Calculated properties

1. Fr2RbNiF6 [I4/mmm]: r2SCAN+U site moments (Ni) 0.91 μB
2. CuPdY2 [P4/mmm, tetragonal]: r2SCAN formation energy -0.55 eV/atom
3. La2RuAl3 [P63/mmc]: r2SCAN states at the Fermi level per eV per atom of its element (La 5d) 0.27, states at the Fermi level per eV per atom of its element (La 4f) 0.048, states at the Fermi level per eV per atom of its element (Ru 4d) 0.41, states at the Fermi level per eV per atom of its element (Al 3p) 0.17
4. B2Co2Gd [I4/mmm, tetragonal]: r2SCAN permittivity at 633 nm (ε1) 2.9, permittivity at 633 nm (ε2) 17
5. Lu4O12Zr3 [P-1, triclinic]: r2SCAN bulk modulus 176 GPa
6. Ce2Se5Zr [Pnma, orthorhombic]: r2SCAN formation energy -2.01 eV/atom
7. ordered Cs0.5K0.5NO3 [C2/c, monoclinic]: r2SCAN quadrupole coupling size (K) 1.18 MHz, highest NQR line (K) 0.625 MHz, field gradient Vzz (N) -0.162 ×10²¹ V/m², field gradient's asymmetry (N) 0.32, quadrupole coupling size (N) 0.080 MHz, highest NQR line (N) 0.067 MHz
8. Ir6RhSc [Fm-3m, cubic]: r2SCAN electrons per atom (filled shells, Sc 3d) 2.0, band centre from the Fermi level (filled shells, Sc 3d) -3.35 eV, electrons per atom (filled shells, Rh 4d) 8.1, band centre from the Fermi level (filled shells, Rh 4d) -3.56 eV, electrons per atom (filled shells, Ir 5d) 7.9, band centre from the Fermi level (filled shells, Ir 5d) -3.44 eV
9. Na4Cd3(CO3)4(OH)2 [P2_1/c, monoclinic]: r2SCAN+rVV10 distance to the next valence band 0.00 eV
10. NiSbSe4 [P2/m, monoclinic]: r2SCAN+rVV10 nearest neighbours (Ni–Se) 2.44 Å, nearest neighbours (Sb–Se) 2.67 Å
11. BNi2 [Fm-3m, cubic]: r2SCAN mean Bader charge (Ni) 0.12 e, mean Bader charge (B) -0.24 e
12. Ge2Ni4Zr3 [P-62m, hexagonal]: r2SCAN states at the Fermi level per eV per atom of its element (Zr 4d) 0.78, states at the Fermi level per eV per atom of its element (Ni 3d) 0.86, states at the Fermi level per eV per atom of its element (Ge 4s) 0.015, states at the Fermi level per eV per atom of its element (Ge 4p) 0.24
13. As3CoIr4La2 [P-4m2, tetragonal]: r2SCAN resistivity times mean free path along worst axis 69.9 ×10⁻¹⁶ Ω m², spin polarisation of current 35 %
14. InY8Zn2 [C2/m, monoclinic]: r2SCAN colour CIELAB (L*) 79, colour CIELAB (a*) 0.00, colour CIELAB (b*) 2, colour CIELAB (C*) 2
15. AlBr3·6H2O [R-3c, rhombohedral]: r2SCAN+rVV10 shifted to the HSE06 gap refractive index at 589 nm (across c) 1.66, refractive index at 589 nm (along c) 1.59; vs experiment: refractive index = 1.605 (at 589 nm, in the basal plane), refractive index = 1.555 (at 589 nm, along c)
16. GdH6NaRh [F-43m, cubic]: r2SCAN mean Bader basin volume (Na) 8.2 Å³, mean Bader basin volume (Gd) 17.0 Å³, mean Bader basin volume (Rh) 16.8 Å³, mean Bader basin volume (H) 7.7 Å³
17. Al7CaNi5 [Imm2, orthorhombic]: r2SCAN reflectance (450 nm) 46 %, reflectance (550 nm) 48 %, reflectance (633 nm) 55 %, reflectance (650 nm) 57 %
18. Ga2Ir3V [P4/mmm, tetragonal]: r2SCAN largest spin moment within a sphere 0.82 μB
19. CdCsF6Mo [Imma, orthorhombic]: HSE06 calculated band gap 3.35 eV
20. ordered Ba0.5Sr0.5 [Cmmm, orthorhombic]: r2SCAN interband ε2 (3 eV) 2.5, interband ε2 (5 eV) 1.4
21. MnPd8Zn2 [C2/m, monoclinic]: r2SCAN resistivity times mean free path along worst axis 25.3 ×10⁻¹⁶ Ω m²
22. Ga5Y2Zn [I4mm, tetragonal]: r2SCAN mean Bader basin volume (Y) 15.3 Å³, mean Bader basin volume (Zn) 18.5 Å³, mean Bader basin volume (Ga) 20.5 Å³
23. O13V6 [Fmmm, orthorhombic]: r2SCAN+U bulk modulus 181 GPa
24. C10H12N4O5S [P1, triclinic]: r2SCAN+rVV10 nearest neighbours (C–S) 1.74 Å
25. FeNi [Pmmn, orthorhombic]: r2SCAN plasma frequency 6.42 eV, rms Fermi velocity 5.11 ×10⁵ m/s, resistivity times mean free path 8.18 ×10⁻¹⁶ Ω m², lowest plasma frequency 5.71 eV, highest plasma frequency 6.79 eV, resistivity times mean free path along best axis 6.78 ×10⁻¹⁶ Ω m²
26. B12ClH12K3 [R-3m, rhombohedral]: r2SCAN+SOC valence spin splitting 0.00 meV, valence spin splitting coefficient α 0.00 eV Å, conduction spin splitting 0.00 meV, conduction spin splitting coefficient α 0.00 eV Å
27. CrF6MoTl [C2/c, monoclinic]: r2SCAN+U formation energy -2.54 eV/atom
28. FLuO10Rb2Si4 [P2_1/m, monoclinic]: r2SCAN hole mass (along b) 18 m_e
29. As4Ba2Be2Th [C2/m, monoclinic]: r2SCAN+rVV10 nearest neighbours (Be–As) 2.33 Å, nearest neighbours (Th–As) 2.92 Å, nearest neighbours (Ba–As) 3.28 Å
30. PaSn4S7 [Cm]: r2SCAN+rVV10 mean Bader basin volume (Pa) 18.9 Å³, mean Bader basin volume (Sn) 22.8 Å³, mean Bader basin volume (S) 28.4 Å³
31. Co14FeGa [Cmmm, orthorhombic]: r2SCAN mean Bader basin volume (Fe) 10.7 Å³, mean Bader basin volume (Co) 11.2 Å³, mean Bader basin volume (Ga) 11.6 Å³
32. Na2O7TeU [Ama2, orthorhombic]: r2SCAN bulk over shear modulus 1.75, longitudinal sound speed 5.05 km/s, transverse sound speed 2.88 km/s, mean sound speed 3.20 km/s, Debye temperature 400 K, minimum lattice thermal conductivity 1.1 W/(m K)